| crystal | case | method | remark | common logarithm of the fraction of sites occupied by the intact molecule at equilibrium at 250 °C, disregarding reactions |
|---|---|---|---|---|
| bare W(110) | (cyclopentadienyl)tris(dimethylamido)hafnium adsorbed on a full inhibitor layer of trimethoxy(propyl)silane (bound by Si(nPr)(OMe)3 → SiC5H13O2* + CH2O* + ½ H2; 2.0 per nm²), 1.48 nm² cell, gas at 10 Pa | transition-state theory on rev-vdW-DF2//r2SCAN+rVV10 | not checked against measurements; with estimated vibrations | -8.3 |
| a-Al2O3 with a surface OH coverage of 7.2 per nm² | Mo(CO)6 adsorbed on a full inhibitor layer of benzenethiol (bound by PhSH + OH* → C6H5S* + H2O; 2.7 per nm²), less one molecule per cell,, 1.11 nm² supercell, gas pressure 10 Pa | transition-state theory on r2SCAN+rVV10 | not checked against measurements; a better pose may have been missed; one patch of a glass that a learned potential made; the slab has a lower form; with estimated vibrations | -7.0 |